{"formula": "ZrNiSi2", "sg": "Cmcm", "case": "(001) surface, no spin", "xc": "r2SCAN", "work function [eV]": 4.44}